Calculated properties

Calculations on an O atom (neighbours Ga at 1.96 Å (which has 4 O), Ga at 1.97 Å (4 O), In at 2.18 Å (5 O), In at 2.38 Å (6 O); 2.25 Å from the defect) at an O vacancy (charge +2; the missing O was bonded to 1 In and 2 Ga; nearest metals Ga at 2.1 Å, In at 2.3 Å, Ga at 3.1 Å, Ga at 3.5 Å and In at 3.6 Å) in amorphous In-Ga oxide (In:Ga = 1:5) with LAK with a full core hole on r2SCAN geometries (remark: such values missed their lab check; a learned potential made the glass) yield a chemical shift of the O K absorption edge onset vs. the same atom with the defect absent of 0.36 eV and an O K-edge XAS spectral centroid relative to that of the same atom in the absence of the defect of -0.01 eV.

Calculations on the reaction MoH2Cp2* + O* → MoH2(Cp)* + cyclo[CH(O)CHCHCHCH]* on Mo(110) precovered with 11.4 O per nm² (in-plane cell area 1.75 nm²) with harmonic transition-state theory on r2SCAN+rVV10//rev-vdW-DF2 (remark: the same calculation in rev-vdW-DF2 missed its lab check on clean surfaces' barriers; an adsorbate's ring lies on the surface, and has nearly left its metal; the layer rearranges into a lower form than its reference; the layer has a lower arrangement that the search missed; the barrier may be far too high, as the path may not begin at the reactant's lowest pose; the barrier may be too low, as DFT didn't follow the whole path; DFT didn't follow the whole path; may be too fast, as any rise to the separated fragments isn't counted) yield a log10(kf/s⁻¹) at 200 °C, per site at unit coverages of -10.7, a log10(kf/s⁻¹) at 300 °C, per site at unit coverages of -6.6 and a log10(kf/s⁻¹) at 400 °C, per site at unit coverages of -3.6.

With r2SCAN+rVV10//rev-vdW-DF2, we obtain for Si3H8* dissociation into SiH3SiHSiH3* and H* on Si-terminated Mo3Si(110) with 5.9 preadsorbed I atoms per nm² (in-plane cell area 1.35 nm²) (remark: not checked against measurements; it may split as it lands; an adsorbate has partly split) a reaction energy E_rxn, non-interacting separate adsorbates of 0.74 eV.

With rev-vdW-DF2, we obtain for an ordered monolayer of the carboxylic acid C12H22O2 (R-COOH → RCOO* + ½ H2, R = undec-10-enyl) on Al(111) (clean surface) (packing density 4.15 molecules/nm², 2 per supercell) (remark: this kind of calculation missed its lab check) a SAM thickness (uncoated surface's top atom to molecules' top atom, H atoms excluded) of 12.9 Å.

Calculations on the first transition state in the aqueous cleavage of the Si-Ge bond of Si(OH)-Ge at a corner of a ten-atom cage cut from silicon and capped with H, as on a (111) face, with Si elsewhere (a cluster model of SiGe) by HF (3 further explicit waters, etchant at 1 mol/L, associative path; at this point: Si-F forms and 2 H transfers) with B3LYP-D4/C-PCM yield a Si–Ge distance to the leaving group of 2.411 Å, an imaginary frequency (absolute value) of 401 1/cm, a length of the forming Si–F bond of 1.936 Å and an angle θ between the incipient bond and the bond to the leaving group (LG) of 87 deg.

Calculations on O vacancy in amorphous In–Ga–Zn–O with a cation ratio In:Ga:Zn of 2:1:1 (realization no. 4 of the 171-atom cell) with DD-PBE0 + transition-state theory with r2SCAN prefactors (remark: a learned potential made the glass; not checked against measurements; corrected for the glass's own relaxation) yield a log D (base 10, D in cm²/s) at 100 °C with EF pinned at the CBM and trapping in the 0 charge state of -16.5, a log D (base 10, D in cm²/s) at 200 °C with EF pinned at the CBM and trapping in the 0 charge state of -13.4, a log D (base 10, D in cm²/s) at 300 °C with EF pinned at the CBM and trapping in the 0 charge state of -11.5 and a log D (base 10, D in cm²/s) at 400 °C with EF pinned at the CBM and trapping in the 0 charge state of -10.1.

Calculations on the reaction Mo((CH3)3CN)2* → Mo(CH3C(CH2)(CH3)N)((CH3)3CN)* + H* on Mo/Si-terminated tetragonal MoSi2(110) with harmonic transition-state theory on RPBE//rev-vdW-DF2 yield a log10 of the forward rate coefficient in s⁻¹ at 200 °C of -6.0, a log10 of the forward rate coefficient in s⁻¹ at 300 °C of -2.7, a log10 of the forward rate coefficient in s⁻¹ at 400 °C of -0.4 and a log₁₀(k_−1/s⁻¹), reverse step, per site with θ = 1 for each reacting adsorbate, T = 300 °C of 0.3.

Calculations on a C atom (bonded to 3 H and C; C-C 1.54 Å; one of 3 alike) of intact adsorbed W(NtBu)2(NMe2)2 on clean β-Si3N4(0001) surface (adsorption density 0.67 nm⁻²) with HSE06 ΔSCF on r2SCAN+rVV10 geometries (remark: its lab check passed, but had no case like this; the surface is metastable, as it has a lower form; partly dissociated, with a bond stretched by over 18%) yield a C 1s core ionization energy (relative to the vacuum level of the surface with no adsorbate, calibrated using one experimental peak) of 291.03 eV.